DFT results

We ran rVV10 on a two-dimensional (2D) nanosheet of BaHfSe6 (remark: doubtful) and found that its density of states N(E) averaged over approximately EF ± 0.4 eV is 0.350 states/eV per atom.
We ran AM05 on hafnium incorporated on the tantalum sublattice (site 2 of 2) in TiTa3C4 (space group Pmmm) (1 in 12) and found that its density of states N(E) averaged over approximately EF ± 0.4 eV is 0.302 states/eV per atom.
When ZrTiNi8As4 (space group Cmmm) is calculated with PBEsol, the density of states N(E) averaged over approximately EF ± 0.4 eV is 0.759 states/eV per atom and the energy relative to the composition-weighted average of ZrNi4As2 and TiNi4As2 in their P42/mnm forms is -1.806 meV per atom.
When a neutral Hf vacancy (next to 2 C and 4 N) in Hf3ZrCN3 (space group I4mm) (32-atom cell) is calculated with vdW-DF2, the density of states N(E) averaged over approximately EF ± 0.4 eV is 0.225 states/eV per atom.
We ran PBE on HfTiSi4 (space group P2_1/m) and found that its density of states N(E) averaged over approximately EF ± 0.4 eV is 0.270 states/eV per atom.
We ran PBE+D3(BJ) on a neutral molybdenum vacancy defect (site 1 of 2) in Mo3ReS8 (space group Imm2) (24-atom cell) and found that its density of states N(E) averaged over approximately EF ± 0.4 eV is 0.459 states/eV per atom.
We ran PBEsol on boron incorporated on the germanium sublattice in Si4GeC3 (space group P-43m) (1 in 4) and found that its density of states N(E) averaged over approximately EF ± 0.4 eV is 0.178 states/eV per atom.
We ran SCAN on antimony incorporated on the selenium sublattice (site 3 of 5) in Pt3SSe5 (space group P3m1) (20% Sb) and found that its density of states N(E) averaged over approximately EF ± 0.4 eV is 0.257 states/eV per atom.